We ran r²SCAN+rVV10 on a Ga atom (bonded to 3 C, and to O of the surface) of intact adsorbed Ga(iPr)3 on SiO₂(101) (α-cristobalite, single SiOH: 4.9 nm⁻²) (surface coverage 0.61 nm⁻²) and found that its shortest Ga–C bond length is 1.99 Å, its d_max(Ga–C) is 2.01 Å, its distance from adsorbate Ga to the bonded surface O atom is 2.19 Å and its perpendicular height above the outermost heavy atom of the adsorbate-free substrate is 2.0 Å.